r2SCAN meta-GGA run on Ge3RuY3 (C2/m), Mössbauer signal from 99Ru nuclei finished: Ru Mössbauer shift δ (w.r.t. Ru metal) = -0.42 mm/s, Ru Mössbauer quadrupole coupling constant e²qQ = -0.32 mm/s, Vzz(Ru) = -4.20 ×10²¹ V/m², asymmetry parameter of the electric field gradient at Ru = 0.70
r²SCAN shifted to the HSE06 gap run on Li2Np2S6V (C2/m) finished: long-wavelength refractive index = 2.72, electronic dielectric constant = 7.40, 589 nm refractive index = 3.44, long-wavelength birefringence = 0.579, double refraction for 589 nm light = 1.591, absorption threshold for vertical transitions at α = 1 μm⁻¹ = 1.43 eV
r2SCAN meta-GGA run on BiGaO3 (R3c) finished: Vzz(Bi) = -36.2 ×10²¹ V/m², asymmetry parameter of the electric field gradient at Bi = 0.00, magnitude of the Bi quadrupole coupling constant = 370 MHz, frequency of the uppermost Bi NQR line = 61.6 MHz, Vzz(Ga) = 2.85 ×10²¹ V/m², asymmetry parameter of the electric field gradient at Ga = 0.00
r2SCAN meta-GGA run on ScMgCoPt (F-43m) finished: abs(m_spin) on Co (SOC) = 1.49 Bohr magnetons
HSE06 hybrid DFT run on Bi2Cu2O4Se2Sr (I4/mmm) finished: computed band-gap energy = 0.00 eV
HSE06 hybrid DFT run on KO2Pm (R-3m) (remark: 4f levels left out) finished: computed smallest valence-to-conduction band separation at the same k-point = 5.32 eV
r²SCAN+rVV10 run on C22H26O6S (Amm2) finished: me*[010] = 4.9 m_e, conduction-band effective mass along c = 9.1 m_e
r²SCAN+rVV10 run on C9H6INO (P21/c) finished: computed spin-orbit-corrected direct band-gap energy = 2.29 eV